Task: estimate the r2SCAN result for ordered Mg0.5Zn0.5O (R-3m).
Answer: ab-plane effective electron mass 0.31 m_e and c-axis electron effective mass 0.30 m_e

Q: What does r2SCAN+rVV10 give for Pb3Te2At2 (C2/m)?
A: The m_e*[010] is 0.19 m_e, the effective electron mass at 12° to the [101] direction is 0.20 m_e and the effective electron mass at 23° to the [10−1] direction is 0.41 m_e.